## a-GeO2, reaction Ge-O + H2 → Ge-H + H-O of one molecule with one Ge-O bond, in the reactant complex for cleavage of one typical Ge–O bond (length 1.74 Å, Ge–O–Ge angle 126°, Ge center bound to 4 O, departing O to 2 Ge)
r2SCAN+rVV10 results
remark: a learned potential made the glass
distance between the attacked Ge and the leaving O: 1.75 Å
distance between the attacked Ge and the attacking H of the molecule: 3.70 Å
interatomic distance between the reacting molecule's attacking H and the migrating H: 0.75 Å
O···H distance (leaving atom to transferred atom): 2.67 Å